Computed values

[HSE06] BiInS2 in #14: theoretical energy band gap = 0.9 eV